Simulation summary

amorphous ternary oxide containing gallium and zinc in a mole ratio of 5 to 1, O atom (bonded to 3 Ga; 2.66 Å from the defect) at an O vacancy holding one H (charge -1; as H on metal; the missing O was bonded to 3 Ga; nearest metals Ga at 1.3 Å, Ga at 2.0 Å, Ga at 2.4 Å, Ga at 3.0 Å and Ga at 3.5 Å)
functional: LAK on r²SCAN geometries
remark: such values missed their lab check; a learned potential made the glass; metals trap two of the electrons, and in HSE06 such forms are almost never as stable as charge +1
C_Q(¹⁷O): 5.35 MHz

amorphous InGaZnO4, O atom (bonded to 3 Ga; 2.71 Å from the defect) at an O vacancy holding one H (charge +1; as H on metal; the missing O was bonded to 1 In, 2 Ga and 1 Zn; nearest metals Zn at 2.0 Å, Ga at 2.2 Å, In at 2.3 Å, Zn at 3.3 Å and Ga at 3.4 Å)
functional: LAK on r²SCAN geometries
remark: such values missed their lab check; a learned potential made the glass; includes a lasting rearrangement of the glass
C_Q(¹⁷O): 5.44 MHz

amorphous In-Ga-Zn oxide (In:Ga:Zn = 3:1:2), O atom (bonded to 4 In at 2.15 to 2.27 Å), defect-free, quenched sample 3
functional: LAK on r²SCAN geometries
remark: such values missed their lab check; a learned potential made the glass
C_Q(¹⁷O): 3.26 MHz

amorphous ternary oxide containing indium and gallium in a mole ratio of 1 to 5, O atom (bonded to 2 In and 2 Ga at 1.87 to 2.25 Å), quenched, defect-free, sample ID 2
functional: r²SCAN
remark: such values missed their lab check; a learned potential made the glass
C_Q(¹⁷O): -3.37 MHz
quadrupolar asymmetry parameter ηQ: 0.65

amorphous In-Ga oxide (In:Ga = 1:1), O atom (bonded to 4 In at 2.12 to 2.42 Å), defect-free, quenched sample 4
functional: HSE06 on r²SCAN geometries
remark: such values missed their lab check; a learned potential made the glass
C_Q(¹⁷O): 1.87 MHz

a-In–Ga–Zn–O with cation ratio In:Ga:Zn = 1:3:6, O atom (bonded to 1 Ga and 3 Zn; 3.04 Å from the defect) at an O vacancy holding one H (charge -1; as H on metal; the missing O was bonded to 2 Ga and 2 Zn; nearest metals Ga at 1.8 Å, Ga at 2.2 Å, Zn at 2.4 Å, Zn at 2.6 Å and Zn at 2.9 Å)
functional: HSE06 on r²SCAN geometries
remark: such values missed their lab check; a learned potential made the glass; metals trap two of the electrons, and in HSE06 such forms are almost never as stable as charge +1
C_Q(¹⁷O): -2.71 MHz

a-In–Ga–Zn–O with cation ratio In:Ga:Zn = 1:1:4, O atom (bonded to 1 In and 3 Zn; 3.89 Å from the defect) at interstitial H (charge +1; as a hydroxyl; nearest metals Zn at 2.5 Å, In at 2.6 Å, Ga at 2.7 Å, In at 2.8 Å and Zn at 2.9 Å)
functional: LAK on r²SCAN geometries
remark: such values missed their lab check; a learned potential made the glass
C_Q(¹⁷O): -1.27 MHz

amorphous In-Zn oxide (In:Zn = 2:1), O atom (bonded to 2 In and 2 Zn; to 3 In and 2 Zn without the defect; 3.24 Å from the defect) at an O vacancy holding one H (charge -1; as H on metal; the missing O was bonded to 3 In; nearest metals In at 2.0 Å, In at 2.0 Å, In at 2.2 Å, In at 3.3 Å and In at 3.8 Å)
functional: LAK on r²SCAN geometries
remark: such values missed their lab check; a learned potential made the glass; the structure isn't a minimum in HSE06; it may ionize in a larger cell; metals trap two of the electrons, and in HSE06 such forms are almost never as stable as charge +1; includes a lasting rearrangement of the glass
C_Q(¹⁷O): -2.60 MHz

a-In–Ga–Zn–O with cation ratio In:Ga:Zn = 3:2:1, O atom (bonded to 2 In and 1 Ga at 1.82 to 2.12 Å) (the higher in coupling of 2 such), quenched, defect-free, sample ID 1
functional: r²SCAN with semicore states
remark: such values missed their lab check; a learned potential made the glass
C_Q(¹⁷O): 5.49 MHz

amorphous In-Ga-Zn oxide (In:Ga:Zn = 2:1:2), O atom (bonded to 1 In, 1 Ga and 1 Zn; 3.37 Å from the defect) at an O vacancy (charge 0; the missing O was bonded to 3 In and 1 Ga; nearest metals Ga at 1.6 Å, In at 1.9 Å, In at 2.4 Å, In at 2.4 Å and Ga at 3.5 Å)
functional: HSE06 on r²SCAN geometries
remark: such values missed their lab check; a learned potential made the glass
C_Q(¹⁷O): 4.56 MHz

a-In–Ga–Zn–O with cation ratio In:Ga:Zn = 2:1:1, O atom (bonded to 1 In, 2 Ga and 1 Zn at 1.83 to 2.27 Å), quenched, defect-free, sample ID 3
functional: HSE06 on r²SCAN geometries
remark: such values missed their lab check; a learned potential made the glass; the sign means little, as η is near 1
C_Q(¹⁷O): -3.58 MHz

a-In–Ga–Zn–O with cation ratio In:Ga:Zn = 5:1:6, O atom (bonded to 3 In at 2.09 to 2.13 Å), quenched, defect-free, sample ID 3
functional: r²SCAN
remark: such values missed their lab check; a learned potential made the glass
C_Q(¹⁷O): 2.84 MHz
quadrupolar asymmetry parameter ηQ: 0.16